DFT results

When LiBrF4 (I-4) is calculated with r²SCAN, the elastic Debye temperature is 174.0 K.
We ran LDA on O3-type sodium cobalt oxide ((0001)-plane biaxial strain: +2%) and found that its computed band gap is 0.75 eV.
We ran SevenNet-0 (machine-learned potential) on BaSrCa2O4 (P4/mmm) and found that its elastic Debye temperature is 426.4 K.
When Cd3HgSe4 (P-43m) is calculated with OFR2, the formation energy is -0.55 eV per atom.
We ran HSE06 on YPt (Cmcm) and found that its volume is 22.1 Å³ per atom.
When LiBiOSe (P4/nmm) ((001)-plane biaxial strain: -1.5%) is calculated with MS1, the energy relative to the unstrained cell is 3.359 meV/atom and the mean in-plane stress, positive in tension is -2.580 GPa.
When MoW3O8 (Pm-3m) is calculated with r²SCAN, the volume is 10.0 Å³ per atom.
We ran r²SCAN on NaAg2ScCl6 (R-3) (+1% uniaxial strain along [1-100]) and found that its energy relative to the unstrained cell is 0.201 meV/atom and its uniaxial stress, positive in tension is 0.279 GPa.